Simulation summary

Within HSE06, Zn4SSe3 [P3m1] is found to have an average volume per atom of 22.4 Å³ per atom.